{"compound": "SiC", "space_group": "F-43m, #216", "system": "compression ∥ [100], all other σij = 0", "method": "DFT (r2SCAN)", "lowest phonon frequency (over a small supercell's wavevectors without the translations, negative if imaginary, at 28% compressive strain) [THz]": 6.64}
{"compound": "Ru2Al3", "space_group": "I4/mmm, #139", "system": "Os2Al3-type, (001)[010] shear, other stress components relaxed", "method": "DFT (r2SCAN)", "lowest phonon frequency (over a small supercell's wavevectors without the translations, negative if imaginary, at 17.5% shear strain) [THz]": 1.79}